tetragonal Ti2NbSb [P4/mmm] by r²SCAN => formation energy -0.4 eV per atom
monoclinic FeSiB [C2/m] by r²SCAN => depth of absorption at 30.4 nm by TDDFT 38.8 nm, depth of absorption at 58.4 nm by TDDFT 9.0 nm, reflectance at 30.4 nm by TDDFT 0.70 %, reflectance at 58.4 nm by TDDFT 31.5 %
tetragonal V6AlGe(111) surface [P4/mmm] by r²SCAN => work function 4.0 eV
monoclinic Er6BeS5(11-1) surface [C2/m] by r²SCAN => work function 2.3 eV
Ba2YInSe5 [Cmc21] by derived from perturbation theory for the dielectric response (r2SCAN) => largest principal refractive index 2.52, mean Born charge of In 2.76 e
orthorhombic neodymium manganite by r2SCAN+U (remark: 4f moments left out) => net magnetic moment 0.8 μB per atom
Fe13Pt3 [Amm2] by r²SCAN => shear modulus 64 GPa, Young's modulus 173 GPa
Ni3S4 [Fd-3m] by r²SCAN => root-mean-square Fermi velocity 3.56 10⁵ m/s, plasma frequency along a 2.89 eV, plasma frequency along b 2.89 eV, plasma frequency along c 2.89 eV
Pd3Zn4 [R-3] by r²SCAN => shear modulus 27 GPa, Young's modulus 78 GPa
Ba4FeTaO8 [Cmmm] by Boltzmann equation in r2SCAN+U => share of the lattice thermal conductivity that is tunnelling between modes at 300 K by the Boltzmann equation in r2SCAN+U 8.00 %, mean width of the phonons, as a share of their frequency, in r2SCAN+U at 300 K 2.6 %
SrMgCr(PO4)2 [P-1] by r2SCAN+U => density 3.81 g/cm³, energy above competing phases 30 meV/atom
tetragonal MgBeGe2As4 [I-4] by r2SCAN's bands fitted to HSE06's (with spin-orbit coupling) => band gap of the bands used, in HSE06 with spin-orbit coupling 1.16 eV